According to DD-RSH-CAM, the point defect Sn$_{\mathrm{Y}}$ in Al$_3$N$_4$Y (space group No. 8) (an ordered alloy) has a distance from the Sn atom to its nearest neighbour, N (charge +1) of 2.00 Å and a displacement of the Sn atom from the lattice site (charge +1) of 0.04 Å.

According to CCSD(T)//ωB97X-D3(BJ), dissociative ionization of gas-phase WH$_2$F$_3$ by electron impact to give WH$_2$F$_2$⁺ + F + 2e⁻ (remark: not checked against measurements) has a thermochemical threshold energy at 0 K of 13.00 eV.

At the binary-encounter-Bethe (BEB) theory on Hartree-Fock orbitals with an ωB97M-V threshold level, gaseous SnFI3 (name: fluorotriiodotin) (remark: not checked against measurements) shows a total electron-impact ionization cross section at 10 eV of 0.00673 Å², a total electron-impact ionization cross section at 12 eV of 1.18 Å², a total electron-impact ionization cross section at 15 eV of 4.51 Å², a total electron-impact ionization cross section at 20 eV of 9.23 Å², a total electron-impact ionization cross section at 30 eV of 14.7 Å² and a total electron-impact ionization cross section at 50 eV of 18.1 Å².

At the r2SCAN+rVV10 on rev-vdW-DF2 geometries level, an ordered monolayer of the sulfonic acid C8H18O3S (R-SO3H → RSO3* + ½ H2, R = octyl) on clean ruthenium (0001) surface (3.97 molecules per nm², 1 per cell) (remark: this kind of calculation missed its lab check; such changes were mostly too negative) shows a change in work function on coating of -2.91 eV.

At the ωB97X-D3(BJ) level, gaseous RhO3⁻ (triplet, anion of: rhodium trioxide) shows a Rh-O distance (center to ligand) of 1.719 Å and a O-Rh-O angle of 120 degrees.

According to r2SCAN + a Boltzmann size-effect model, orthorhombic tungsten monoboride (averaged over orientations, single crystal with fully diffuse surfaces) (remark: not checked against measurements; its bulk resistivity comes from a calculation that missed its lab check) has a thin-film resistivity at 295 K (5 nm thick) of 20.9 μΩ cm, a thin-film resistivity at 295 K (10 nm thick) of 17.0 μΩ cm, a thin-film resistivity at 295 K (20 nm thick) of 15.1 μΩ cm and a thin-film resistivity at 295 K (50 nm thick) of 13.9 μΩ cm.

According to optB88-vdW//r2SCAN+rVV10, the reaction O-H* + MoCl5 → O-MoCl4* + HCl at a full inhibitor layer of aniline (bound by aniline + OH* → C6H6N* + H2O; 2.7 per nm²) on amorphous TiO2 with 4.1 OH per nm² (1.46 nm² cell) (remark: not checked against measurements; one patch of a glass that a learned potential made) has a reaction energy (from the separated reactants to the separated products) of -0.29 eV.

According to harmonic transition-state theory on rev-vdW-DF2, SiCl$_2$I_ads → SiClI_ads + Cl_ads on silicon-terminated NbSi$_2$(10$\bar{1}$2) (remark: this method missed its lab check on barriers) has a log10 of the forward rate constant in s⁻¹ (200 °C) of 9.4, a log10 of the forward rate constant in s⁻¹ (300 °C) of 10.0, a log10 of the forward rate constant in s⁻¹ (400 °C) of 10.4 and a log10 of the backward rate constant in s⁻¹ (300 °C, per site at unit coverages) of 7.4.

According to GGA-PBEsol, the open step along [11-2] on the (111) surface of Cu (space group Fm-3m) (unreconstructed, one layer high, from the vicinal (465) surface with terraces 12.6 Å wide, for the Cu atom with 6 neighbours within 3.03 Å) has an outward displacement from the bulk site (normal to the vicinal surface) of -0.14 Å, a mean change in its bond lengths from the bulk of -2.8 % and a centre of its occupied d states (relative to the Fermi level) of -2.33 eV.

According to scalar-relativistic MP2, an isolated As⁰–Cs⁰ atom pair (lowest electronic state found, spin-unrestricted) (remark: unlike r2SCAN's) has a net number of unpaired spins (0.7 Å apart) of 0.00.

According to optB88-vdW//r2SCAN+rVV10, tris(dimethylamino)(methyl)silane adsorbed on OH-terminated amorphous Al$_2$O$_3$ (7.2 OH nm⁻²) (1.11 nm² cell) (remark: not checked against measurements; one patch of a glass that a learned potential made; the slab has a lower form) has a molecular adsorption energy (negative if bound) of -1.29 eV.

At the RPBE on rescaled rev-vdW-DF2 geometries level, the C_Ni defect 3.8 Å beneath the Si-terminated (111) surface of NiSi$_2$ (C relaxes off the site) (remark: the same calculation in rev-vdW-DF2 missed its lab check on pure metals; a whole plane shifted sideways, so it may depend on the slab's size) shows a substitution energy (C taken from gaseous CH4 minus 2 H2, Ni returned to ferromagnetic solid Ni) of 5.38 eV.

At the r2SCAN+rVV10 level, the etch step (*Ge)3GeF + HF(g) → (*Ge)2GeF2 + *GeH (HF breaking the Ge-Ge back bond) on Ge(111) with a single hydrogen atom chemisorbed on each first-layer germanium atom (1.25 nm² cell) (remark: this method missed its lab check on barriers) shows an activation barrier (from the adsorbed state) of 1.96 eV, a transition-state energy (relative to the separated reactants) of 1.49 eV and a reverse barrier of 1.25 eV.

At the transition-state theory on r2SCAN+rVV10 (no better than guessing on published processes) level, the initial uptake of tricarbonyl(trimethylenemethane)ruthenium after the inhibitor butyl(dimethylamino)dimethylsilane (100 Pa; a layer with a one-molecule gap in each cell wherever it stays) on clean TiN(100) vs. a-SiO$_2$ with 4.1 OH/nm² (precursor at 10 Pa) (remark: this method missed its lab check on sticking probabilities; first steps on ideal surfaces, not a film's selectivity; one patch of a glass that a learned potential made; the reference surface relaxed to a lower form; the slab has a lower form; this approach missed its lab check on selectivity; uptake on SiO2 is rough) shows a log10 of the uptake rate on TiN(100) over that on SiO2 (150 °C) of 13.0.

At the HSE06 (partly with r2SCAN force constants) + T-matrix and Boltzmann transport level, the point defect Hf$_{\mathrm{Si}}$ in 3C-silicon carbide (neutral, 1e20 defects/cm³) (remark: the same calculation in r2SCAN missed its lab check; from a small supercell, whose images affect the defect strongly) shows a lattice thermal conductivity at 300 K (free paths limited by boundaries to 20 nm) of 31.3 W/(m K), a lattice thermal conductivity at 300 K (free paths limited by boundaries to 100 nm) of 68.4 W/(m K) and a lattice thermal conductivity at 300 K (free paths limited by boundaries to 1000 nm) of 103 W/(m K).

According to HSE06 ΔSCF on r2SCAN+rVV10 geometries, an O atom (in C2H6AlO3; bonded to 2 O) of the adsorbed product of the step O-AlMe2* + O3 → O-AlMe(CH2-OOOH)* (earlier: AlMe3 monomer binds at O-H and loses Me as CH4) on α-cristobalite SiO2(101) with 4.9 single silanols per nm² (coverage 0.61 per nm²) (remark: not checked against measurements; the product may have lower forms; less sure, as electrons probably drifted into a level that the hole pulls down) has a core-level O 1s binding-energy shift (relative to O bonded to 2 O in gaseous O3) of -6.91 eV.

According to ωB97M-V//ωB97X-D3(BJ), the gas-phase dissociative ionization e⁻ + AsHMe → AsMe⁺ + H + 2 e⁻ (remark: not checked against measurements) has a thermochemical threshold energy at 0 K of 11.35 eV.

At the r2SCAN+rVV10 level, the reaction [C6H5N]H* + MoO2Cl2 → [C6H5N]MoO2Cl* + HCl at a full inhibitor layer of aniline (bound by aniline → C6H6N* + ½ H2; 2.0 per nm²) on pristine Co(0001) (1.47 nm² cell) (remark: not checked against measurements) shows a reaction energy (from the separated reactants to the adsorbed products) of -2.38 eV.

At the r²SCAN level, Ge replacing Si at a stacking fault with (001) fault plane in titanium disilicide (space group No. 70) (with a shift of 1/4[110], axes b < a < c) shows a Bader charge of Ge (on the site nearest the fault plane) of -0.65 e, a distance from Ge to its nearest atom (on the site nearest the fault plane) of 2.571 Å, a Bader charge of Ge (far from the fault) of -0.65 e, a distance from Ge to its nearest atom (far from the fault) of 2.561 Å and a relaxation volume (far from the fault) of 2.5 Å³.

According to RPBE//r2SCAN+rVV10, the reaction Al(NMe3)* + NMe3(g) → Al(NMe3)2* at a top Al atom (originally bonded to 5 F) on fivefold-coordinated site on the α-AlF$_3$ (01$\bar{1}$2) surface (1.92 nm² cell) (remark: not checked against measurements; a state may be metastable) has a reaction energy of the ligand's uptake of 0.77 eV.

At the r2SCAN+rVV10 level, monoclinic ZrO$_2$, space group P21/c, doped with calcium (6.25% of cation sites) and containing 3.12% compensating oxygen vacancies (stress-free, one quasi-random Zr30Ca2O62 cell) shows a mean Bader charge of Ca of 1.57 e, a mean Bader charge of Zr of 2.68 e and a mean Bader charge of O of -1.34 e.

At the ωB97X-D3(BJ) level, gaseous ScFCl2⁻ (doublet, anion of: dichlorofluoroscandium) shows a zero-point energy of 0.094 eV.

At the r2SCAN+rVV10 level, wurtzite AlN with 8.33% Ti on the cation sublattice and 8.33% C on the anion sublattice (stress-free, one quasi-random Al44Ti4C4N44 cell) shows a density of 3.332 g/cm³, an effective polar phonon frequency (perpendicular to c) of 667 cm-1 and an effective polar phonon frequency (along c) of 589 cm-1.

At the ωB97M-V//ωB97X-D3(BJ) level, gaseous InCl2I (name: dichloroiodoindium) shows a I 5p share of the orbital emptied by vertical ionization of 94 % and a root-mean-square radius of the orbital emptied by vertical ionization of 1.6 Å.